Computed values

Compound	System	Method	Charge on the Si atom from Hirshfeld population analysis (HPA) [e]	Lowest Cl Hirshfeld atomic charge [e]	Maximum Hirshfeld atomic charge q_max(Cl) [e]	Hirshfeld charge on the hexafluoroacetylacetonato ligand [e]	Hirshfeld spin density on Si	Lowest integrated spin density on a single Cl atom (Hirshfeld partitioning)
gaseous SiCl3(hfac)⁺	doublet, cation of: trichloro(hexafluoroacetylacetonato)silane	ωB97X-D3(BJ)	0.45	-0.01	0.14	0.30	0.01	0.00